{"compound": "C₁₃H₁₁CoNO₆", "space_group": "P-1, #2", "method": "r2SCAN+rVV10", "main component Vzz of the EFG tensor at N [×10²¹ V/m²]": -6.27, "asymmetry parameter of the electric field gradient at N": 0.10, "unsigned quadrupole coupling constant (QCC) of N [MHz]": 3.10, "max. NQR freq. (N) [MHz]": 2.40, "main component Vzz of the EFG tensor at Co [×10²¹ V/m²]": -8.74, "asymmetry parameter of the electric field gradient at Co": 0.23}
{"compound": "Ba2Zn2I", "space_group": "R-3m", "method": "r2SCAN+rVV10", "mean atomic volume [Å^3/atom]": 34.4}
{"compound": "Hf₂VCr₃", "space_group": "R-3m, #166", "method": "r²SCAN", "electronic density of states N(EF) with SO coupling [per eV per atom]": 0.75, "E_coh (SOC) [eV/atom]": 4.47}
{"compound": "CaLaMgTaO6", "space_group": "Pc", "method": "r²SCAN", "second-order elastic constant C44 [GPa]": 102, "second-order elastic constant C55 [GPa]": 90.8, "second-order elastic constant C66 [GPa]": 74.3, "second-order elastic constant C15 [GPa]": 3.2, "second-order elastic constant C25 [GPa]": -1.4, "second-order elastic constant C35 [GPa]": 0.1}
{"compound": "Ba4SrCa2", "space_group": "R-3m", "method": "r²SCAN", "modulus of elasticity in shear [GPa]": 7.1, "Young's modulus E [GPa]": 17.5, "ν": 0.23, "volumetric mass density [g/cm^3]": 3.04, "bulk modulus (K) [GPa]": 10.8, "universal elastic anisotropy index": 2.1}
{"compound": "FrRhH₄", "space_group": "C2/c, #15", "method": "HSE", "computed smallest direct gap [eV]": 2.22, "computed band gap with SOC [eV]": 2.22, "computed smallest same-k valence-to-conduction gap with SOC [eV]": 2.22}
{"compound": "LiV₂O₂F₃", "space_group": "Cc, #9", "method": "r2SCAN+U", "me*[001] [m₀]": 1.9, "electron effective mass along the b axis [m₀]": 18}
{"compound": "Rb2AgAlSb2", "space_group": "Ibam", "system": "121Sb Mössbauer spectrum", "method": "r2SCAN+rVV10", "δ(Sb) relative to InSb [mm/s]": 0.83, "quadrupole coupling eQV_zz at the Sb site [mm/s]": 1.62, "main component Vzz of the EFG tensor at Sb [×10²¹ V/m²]": -3.69, "asymmetry parameter of the electric field gradient at Sb": 0.96}
{"compound": "NaH₂SI", "space_group": "Pmma, #51", "method": "r2SCAN+rVV10 shifted to the HSE06 gap", "direct-transition absorption onset at α = 1 × 10⁴ cm⁻¹ [eV]": 5.00, "computed excess of the optical onset over the energy gap [eV]": 0.06, "direct-transition absorption onset at α = 10 × 10⁴ cm⁻¹ [eV]": 5.33, "absorption coefficient at 589 nm from direct transitions [per μm]": 0.00, "photovoltaic efficiency limit of a 0.5 μm film from direct optical transitions [%]": 0.0}
{"compound": "Ti₂IrZn", "space_group": "Cmcm, #63", "method": "r²SCAN", "electronic density of states N(EF) with SO coupling [per eV per atom]": 0.83, "E_coh (SOC) [eV/atom]": 4.88}
{"compound": "Rb2CrCl5", "space_group": "P4/mmm", "method": "r2SCAN+U+rVV10", "ΔE to next VB (same spin) [eV]": 0.16}
{"compound": "CuCo₄GaS₈", "space_group": "F-43m, #216", "method": "GW (G₀W₀@r2SCAN)", "computed smallest direct gap [eV]": 1.23, "Z factor at the valence band edge": 0.68, "Z(CBM)": 0.70, "computed band gap with SOC [eV]": 1.14, "computed smallest same-k valence-to-conduction gap with SOC [eV]": 1.21}
{"compound": "NbV₅Ir₂", "space_group": "P-4m2, #115", "method": "r²SCAN", "absorption cross section per unit volume of a small sphere in water from 400 to 700 nm [μm²/μm³]": 9.8, "absorption cross section per unit volume of a small sphere in water from 700 to 1350 nm [μm²/μm³]": 2.8}
{"compound": "C8H24Cl2S2Sb2Sn", "space_group": "P21/c", "method": "r2SCAN+rVV10", "C–H nearest-neighbor distance [angstrom]": 1.09, "C–Sb nearest-neighbor distance [angstrom]": 2.11, "Sn–C nearest-neighbor distance [angstrom]": 2.14, "Sb–S nearest-neighbor distance [angstrom]": 2.32, "Sn–Cl nearest-neighbor distance [angstrom]": 2.63}
{"compound": "MnAt₂", "space_group": "P-3m1, #164", "method": "r2SCAN+rVV10 shifted to the HSE06 gap", "static refractive index n(0)": 2.35, "ε∞": 5.53, "n(589 nm)": 2.48, "Δn (long-wavelength limit)": 0.071, "refractive-index anisotropy at 589 nm": 0.094, "νd": 13}
{"compound": "Sr2RhPdH6", "space_group": "I4/mmm", "method": "r²SCAN", "Bader partial charge averaged over Sr sites [e]": 1.47, "Bader partial charge averaged over Rh sites [e]": -0.24, "Bader partial charge averaged over Pd sites [e]": -0.38, "Bader partial charge averaged over H sites [e]": -0.39}
{"compound": "La2RhGa5", "space_group": "Cmcm", "method": "r²SCAN", "ε1 at 633 nm": -3.0, "imaginary part of the dielectric function at 633 nm": 24}
{"compound": "K(NH₃)₂S", "space_group": "C2/c, #15", "method": "r2SCAN+rVV10", "3p orbital population per K atom (occupied states)": 6.0, "occupied K 3p band center relative to the Fermi level [eV]": -14.32, "2p orbital population per N atom (occupied states)": 4.3, "occupied N 2p band center relative to the Fermi level [eV]": -7.03, "1s orbital population per H atom (occupied states)": 0.5, "occupied H 1s band center relative to the Fermi level [eV]": -8.83}
{"compound": "Hf₂FePdSb₂", "space_group": "I-42d, #122", "method": "r²SCAN", "second-order elastic constant C11 [GPa]": 237, "second-order elastic constant C12 [GPa]": 101, "second-order elastic constant C13 [GPa]": 94.6, "second-order elastic constant C33 [GPa]": 249, "second-order elastic constant C44 [GPa]": 72.8, "second-order elastic constant C66 [GPa]": 69.7}
{"compound": "SrPdZn₂Ga", "space_group": "Imm2, #44", "method": "r²SCAN", "Pd–Ga nearest-neighbor distance [angstrom]": 2.52, "Zn–Ga nearest-neighbor distance [angstrom]": 2.54, "dNN(Zn–Zn) [angstrom]": 2.54, "Sr–Pd nearest-neighbor distance [angstrom]": 3.35}
{"compound": "WMo₈", "space_group": "I4/mmm, #139", "method": "r²SCAN", "heat of formation [eV/atom]": 0.00}
{"compound": "Co₃Sb₄O₆F₆", "space_group": "R3, #146", "method": "r2SCAN+U", "total magnetic moment per atom [μ_B/atom]": 0.00}
{"compound": "Ni2TiS3", "space_group": "P21/m", "method": "r2SCAN+rVV10", "computed band gap [eV]": 0.00}
{"compound": "CuZn", "space_group": "C2/m, #12", "method": "r²SCAN", "absorption cross section per unit volume of a small sphere in water from 400 to 700 nm [μm²/μm³]": 23, "absorption cross section per unit volume of a small sphere in water from 700 to 1350 nm [μm²/μm³]": 1.3}